Computed values

monoclinic (P21/c) Hf<sub>0.5</sub>Zr<sub>0.5</sub>O<sub>2</sub> where Y occupies 6.25% of the cation sites and Cl occupies 3.12% of the anion sites (zero pressure, one Hf<sub>15</sub>Zr<sub>15</sub>Y<sub>2</sub>O<sub>62</sub>Cl<sub>2</sub> SQS) was studied in r2SCAN+rVV10, where its Y effective coordination number equals 6.5, its average bond length l<sub>av</sub> of Y equals 2.277 Å, its Hf effective coordination number equals 6.6, its average bond length l<sub>av</sub> of Hf equals 2.133 Å, its Zr effective coordination number equals 6.6 and its average bond length l<sub>av</sub> of Zr equals 2.146 Å.